DFT results

Ba$_{2}$SrTi$_{3}$O$_{9}$ in Cmmm, under biaxial strain of +0.5% in the (001) plane
functional: PBEsol
lattice parameter a: 5.610 Å
lattice parameter b: 16.81 Å
lattice parameter c: 3.930 Å
calculated density: 5.825 g/cm^3
average distance from each atom to its closest neighbor: 2.133 Å
shortest Sr–neighbor distance in the first coordination shell: 2.748 Å

InAl$_{6}$Sb$_{5}$As$_{2}$ in Imm2
functional: r2SCAN
remark: doubtful: it includes the strain energy of another functional's geometry
heat of formation: -0.32 eV/atom

CaPbSn2O6 in Pmm2
functional: PBE
average electron effective mass: 0.25 m_0

Na$_{2}$CdSi in F$\bar{4}$3m
functional: PET-MAD-S 1.6 (machine-learned potential)
cell volume per atom: 20.4 Å³ per atom

ordered Mg$_{0.25}$Zn$_{0.75}$O in Amm2
functional: LDA
directionally averaged hole effective mass (harmonic mean): 0.621 m_0

Pb2Bi2Se5 in P-3m1
functional: LDA
cell volume per atom: 27.2 Å³ per atom

InBSb$_{2}$ in P$\bar{4}$m2
functional: PBE
heat of formation: 0.39 eV/atom

ordered Ga$_{0.5}$Al$_{0.5}$As in Pmn2$_{1}$, cell parameters taken from GaAlP$_{2}$
functional: HSE03
theoretical VBM–CBM gap: 1.75 eV

zinc blende CdS in F$\bar{4}$3m, under biaxial strain of +3% in the (001) plane
functional: Stillinger-Weber (force field)
strain energy: 15.65 meV/atom
mean in-plane stress σ$_{∥}$ (positive = tensile): 3.231 GPa

ordered Zr$_{0.5}$Ti$_{0.5}$NiSi$_{2}$ in Pm, under biaxial strain of +1.5% in the (010) plane
functional: WC
theoretical VBM–CBM gap: 0.00 eV

InAlP2 in P-4m2
functional: PBEsol
cell volume per atom: 22.7 Å³ per atom

HfV$_{2}$Si$_{3}$ in Cmmm, cell parameters taken from HfTi$_{2}$Si$_{3}$
functional: PW91
density of states within about 0.2 eV of the Fermi energy: 0.790 states/eV per atom